Simulation summary

compound  symmetry  functional  remark  result
orthorhombic ZnGeN2  Pna21  revPBE  doubtful: it includes the strain energy of another functional's geometry  heat of formation 0.0 eV per atom
Co1 Mn1 Na1 O4  Pmmn, #59  r²SCAN  -  maximum spin magnetic moment on a single atom 2.920 μ_B